Q: What does LC-ωPBE + transition-state theory with a kT/h prefactor give for threefold-coordinated Si atom bonded to two Si and one O, close to the SiO₂/Si(001) interface (1.2 Å into the Si from interface 1, total charge 0, reaction: Si• + NH3 → Si-NH2 + H) (remark: one path at one site in one model; the released atom ends up bonded, not free; an end point may not be fully relaxed; more than one step, with one saddle converged; not checked against measurements)?
A: The log10(k_forward [s⁻¹]), ZPE included, at 125 °C is 7.7 and the log10(k_forward [s⁻¹]), ZPE included, at 400 °C is 10.1.